Calculated properties

Formula; Space group; System; experiment; Method; Remark; Result
(COS)(CO₂)₈; Cm; -; -; r2SCAN+D3; -; heat of formation -1.27 eV/atom
Sc₆NbTe₇I₇; P321; -; -; r2SCAN+D4; -; total magnetic moment per atom 0.00 μB/atom
Al₃V₃O₈; R-3m; neutral vacant oxygen site, O-rich; -; r2SCAN; -; formation enthalpy 6.06 eV
HfC₃; P-3; (0001) facet; -; r2SCAN; -; H₂O adsorption energy ΔE_ads in the molecular state from r2SCAN -0.10 eV
vaterite-type lutetium orthoborate; C2/c; -; -; HSE06; -; heat of formation -3.22 eV/atom
tetragonal tantalum metal; P4₂/mnm; -; Ta (Im-3m): cohesive energy = 782 kJ/mol, or 8.105 eV per atom (atomisation enthalpy); the RPA on formation and cohesion (on r2SCAN's orbitals); -; "random-phase-approximation (RPA) formation energy 0.03 eV/atom; RPA atomization energy per atom 8.05 eV/atom"
Ag2CuAsS4; Pmn21; -; -; HSE06; -; calculated E_gap 1.22 eV
Ca₂HgO₂(O₂); C2/m; -; -; r2SCAN; -; heat of formation -2.01 eV/atom
PtSn₃O₈; Pmn2₁; neutral vacant oxygen site; -; r2SCAN+rVV10; -; change in net magnetic moment per vacancy 0.00 μB
Ba6Ca2Bi3AsSe2; C2; -; -; r2SCAN; -; volume per atom 38.5 Å^3/atom
Li12CuZn16Sb4S32; P2; no spin; -; r2SCAN; -; "volumetric mass density 3.41 g/cm3; E_coh per atom 3.24 eV/atom; density of states at the Fermi energy 0.098 per eV per atom"
Hf₉AlSi₄; I4/mcm; -; -; r2SCAN; -; "modulus of elasticity in shear 91 GPa; elastic modulus 225 GPa"
CaLaAl₃O₇; P2₁; -; -; PBEsol, at the ground state's structure; -; Ce(III) 5d level depth below E_C (est.) 0.21 eV
HoAlO3; Pnma; -; -; r2SCAN; -; heat of formation -3.68 eV/atom
In₄Se₃ (tetraindium triselenide); Pnnm; interstitial hydrogen; -; a hydrogen-like model (on r2SCAN+rVV10's band mass); a hydrogen-like estimate; "depth of the defect's deepest level from the nearer band edge 0.00 eV; donor ionization energy ΔE_D from the conduction band edge 0.00 eV"
Y6Ge4SiTe; Pmmn; -; -; r2SCAN; -; "volumetric mass density 5.58 g/cm3; formation energy with respect to competing phases 48 meV atom⁻¹; E_coh per atom 4.99 eV/atom; density of states at the Fermi energy 0.38 per eV per atom"